MoO₅Y₂ (space group No. 62) by DFT-HSE06 -> maximum absolute local magnetic moment on Mo (atomic-sphere integration) 1.17 μB
La2CoPtO6 (space group P21/c) by r2SCAN+U shifted to the HSE06 gap -> photon energy hν at the 1 per micron onset of direct absorption 3.57 eV, calculated E_onset − E_g 0.30 eV, photon energy hν at the 10 per micron onset of direct absorption 3.77 eV, direct contribution to the absorption coefficient at 589 nm 0.00 per μm, ideal PCE at 0.5 μm absorber thickness (direct transitions only) 1.0 %
FeMgSc₂ (space group No. 123) by DFT-r2SCAN -> reflectance (λ = 450 nm) 54 %, reflectance (λ = 550 nm) 55 %, reflectance (λ = 633 nm) 53 %, reflectance (λ = 650 nm) 53 %
NbRu₃Y₂ (space group No. 65) by DFT-r2SCAN -> first-neighbor distance r(Nb–Ru) 2.67 Å, first-neighbor distance r(Y–Ru) 2.80 Å